Computed values

Task: estimate the r2SCAN+rVV10 result for a gain peak (mostly the symmetric C-H stretch of CH3 bonded to N) in the infrared difference spectrum (after less before, reacting groups only, field normal to the surface, 20 cm-1 line width) of the step Si-H* + HfCp(NMe2)3 → Si-Hf(C5H5)(NMe2)2* + HNMe2 on Si(100)-(2×1), with one H on each dimer atom (1.2 nm² cell) (remark: the product may have lower forms).
Answer: harmonic frequency ω 2944 cm-1

Task: estimate the RPBE at r2SCAN's lattice result for a C–K defect pair (C_O–K_i) in α-quartz SiO2 in P3221 (charge +2, C1 symmetry, local vibrational mode: the only one, in a phonon gap) (remark: its lab check passed, but had no case like this; may lie within the host's longitudinal optical band).
Answer: harmonic frequency ω 887 cm-1